{"compound": "Zn at the fcc Cu Σ9 (114)[11̄0] symmetric tilt GB", "system": "one solute atom per 1.08 nm²", "method": "DFT (PBEsol)", "remark": "only its sign in r2SCAN was checked against measurements", "change in ideal work of separation per segregant atom, Rice-Wang thermodynamic model, segregant at its most favourable site on either fracture surface (negative if embrittling) [eV]": -0.22}